## VOF(100) surface (P4$_{1}$2$_{1}$2, #92), 9.2 Å thick
HISS results
net spin moment: 0.67 μB/atom

## Mg$_{2}$La$_{3}$In (C2/m, #12), $\mathrm{Ge_{In}}$ center, on 1 of 4 sublattice sites
HSE results
density of states within about 0.4 eV of the Fermi energy: 0.725 states/eV per atom